Simulation summary

According to r2SCAN+rVV10+SOC, a Pb_Ga center in gallium aluminum antimonide GaAl2Sb3 (space group P2) (1 in 4) (remark: doubtful: it includes the strain energy of another functional's geometry) has a substitution energy of 1.27 eV. At the DFT-PBEsol level, CHfSZr (space group R3m) (remark: without LO-TO splitting) shows a highest phonon wavenumber at q = 0 (without LO–TO splitting) of 592 cm-1.